Calculated properties

- monoclinic ZrO2 (space group P2_1/c, #14), N_O-H_i, charge -1, spin 1/2, on the O site with 3 Zr at a mean 2.09 Å, about C1 symmetry, nucleus: Zr with 7 O at 2.03 to 2.28 Å, 3.35 Å from the atom with the most spin: r2SCAN on HSE06 geometries (remark: not checked against measurements; this charge is never the stable one) quadrupole coupling eQVzz/h of ⁹¹Zr -22.5 MHz